First-principles data

Within r2SCAN meta-GGA, GaAuCr4C2 (space group P-6m2) is found to have a K0 of 208 GPa. In5N2As2Sb (space group R3m) was studied in PET-OMAD-S (machine-learned potential), where its C44 equals 18.53 GPa, its VRH Poisson's ratio equals 0.350, its Vickers hardness (empirical model) equals 3.217 GPa, its polycrystalline longitudinal elastic wave velocity vl equals 3.886 km/s, its polycrystalline transverse sound velocity equals 1.867 km/s and its Debye temperature (elastic) equals 217.4 K. Within r2SCAN+rVV10, a (101)-oriented Sn4AuCo surface (space group P4/mmm) (3.7 Å film) is found to have a γ_surf of 0.75 J/m2. Within HSEsol, neutral hydrogen at an interstitial site (H_i) in Ni2IrSc4 (space group R-3m) (28-atom cell) is found to have a N(E) within ~0.4 eV of EF of 0.394 states/eV per atom. Within r2SCAN-L, Al substituting for As in MgRuAs (space group Pnma) (1 in 8) is found to have a N(E) within ~0.4 eV of EF of 0.443 states/eV per atom. Within PET-OMat-S (machine-learned potential), NiSn2 (space group Pnma) is found to have a softest optical mode frequency at q = 0 (negative if unstable) of 16.46 cm-1. Within HISS, a (100)-oriented GaIn5P6 surface (space group C2) (18.5 Å film) is found to have an electron affinity (EA) of 3.72 eV. A (001) film of La3Y2Au3 (about 11 Å thick (on the ordered crystal's own axes), with Gd for the outermost Y) was studied in HSE06 hybrid DFT, where its computed VBM–CBM gap equals 0.00 eV. Within r2SCAN meta-GGA, V3PN (space group Cmcm) is found to have a mean atomic volume of 11.0 Å^3/atom. Fe6Co (space group R-3) was studied in DFT (PBEsol), where its C13 equals 121.0 GPa, its C33 equals 375.6 GPa, its C44 equals 88.61 GPa, its maximum local spin moment equals 2.318 μB, its VRH Poisson's ratio equals 0.291 and its polycrystalline longitudinal elastic wave velocity vl equals 6.302 km/s. Sc6SbSe5 (space group C2/m) was studied in r2SCAN meta-GGA, where its N(E) within ~0.4 eV of EF equals 0.571 states/eV per atom. Within r2SCAN meta-GGA, Pt2CoHf (space group I4/mmm) is found to have a net magnetization of 0.43 Bohr magnetons per atom. a (001)-oriented AlGa2 surface (space group P4/mmm) (12.2 Å film) was studied in LDA (VWN) (remark: doubtful: it includes the strain energy of another functional's geometry), where its γ_surf equals 0.67 J/m2. Within r2SCAN meta-GGA, Al2RbKAs2O (space group P-1) (remark: doubtful) is found to have a harmonic average of the effective mass of holes over crystal directions of 0.480 m0. NiLa3Si3 (space group Imm2) was studied in HSE06 hybrid DFT, where its N(E) within ~0.2 eV of EF equals 0.603 states/eV per atom. Zr substituting for Hf (next to 9 Au and 1 Pd) in Hf2PdAu3 (space group P4mm) (1 in 8) was studied in r2SCAN meta-GGA, where its N(E) within ~0.4 eV of EF equals 0.295 states/eV per atom. Within HSE06 hybrid DFT, a substitutional copper impurity at the zinc site (CuZn) in Zn2PdPt5 (space group Pbam) (1 in 8) is found to have a N(E) within ~0.4 eV of EF of 0.653 states/eV per atom. a (0001)-oriented SnMn3 surface (space group P63/mmc) (4.2 Å film) was studied in DFT (PBEsol), where its net magnetization equals 1.86 Bohr magnetons per atom. Within TASK, As substituting for S (site 1 of 2) in CdS (space group Pmmn) (1 in 12) (remark: doubtful: the moment doesn't fit the electron count, so bands are partly filled on this k-mesh) is found to have a computed maximum bandgap in the neighbourhood of the Fermi energy of 1.958 eV and a computed energy of the lowest unoccupied state relative to the highest occupied state of 0.000 eV. As measured, undoped CdS (P63mc) has a band gap of 2.41 eV. ZnPtSr (space group P-6m2) was studied in DFT (PBEsol), where its K0 equals 66 GPa. RbAgInCl6 (space group C2) was studied in DFT (PBEsol), where its ΔEf equals -1.11 eV atom⁻¹. Within HSE06 hybrid DFT, a (11-20)-oriented HfSc3C2Sb2 surface (space group P3m1) (6.7 Å film) (remark: doubtful: it includes the strain energy of another functional's geometry) is found to have a γ_surf of 1.44 J/m2. a (100)-oriented YB2C surface (space group Pbam) (6.7 Å film) was studied in r2SCAN+D3(BJ), where its work function equals 3.05 eV. The (0001) surface of TiZn6 (space group R-3m) (13.8 Å film) was studied in DFT-LDA, where its computed VBM–CBM gap equals 0.00 eV. Within SevenNet-0+D3(BJ) (machine-learned potential), GaRb4I5 (space group I4) is found to have a mean atomic volume of 46.7 Å^3/atom. A neutral cadmium monovacancy (VCd) (site 6 of 6) in Cd6SSe2Te3 (space group Cm) (36-atom cell, from the pure elements) was studied in HSE06 hybrid DFT (remark: doubtful: it includes the strain energy of another functional's geometry), where its defect formation enthalpy ΔHf equals 3.81 eV. Within LAK, PtPd5Mg2B (space group I4mm) is found to have a N(E) within ~0.4 eV of EF of 0.421 states/eV per atom. a (001)-oriented Mo3VNb surface (space group Cmcm) (8.8 Å film) was studied in r2SCAN+D3(BJ)-ATM, where its work function equals 4.50 eV. a (100)-oriented ScYTe surface (space group P4/nmm) (8.4 Å film) was studied in HSE06 hybrid DFT, where its computed VBM–CBM gap equals 0.00 eV. In3Au2 (space group P63/mmc) was studied in PET-OMAD-S (machine-learned potential), where its ΔEf equals -0.22 eV atom⁻¹. Os substituting for Ru in La3Ru (space group Pnma) (1 in 8) was studied in AM05, where its N(E) within ~0.4 eV of EF equals 1.148 states/eV per atom. Within r2SCAN meta-GGA, AgYMg4 (space group Pmma) is found to have an a of 8.796 Å, a b-axis length of 4.121 Å and a c of 7.688 Å.